Calculations on zinc hydroxide (Zn(OH)2) (#19) with r2SCAN yield a maximum longitudinal piezoelectric stress coefficient of 0.05 C/m2, a maximum longitudinal piezoelectric coefficient d_33* of 1.4 pC/N, a max. shear d coefficient of 6.5 pC/N, an absolute value of the hydrostatic piezoelectric modulus d_h of 0.0 pC/N, a largest longitudinal open-circuit electric field per unit uniaxial stress of 29.6 mV m/N and a (k_t²)_max of 0.1 %.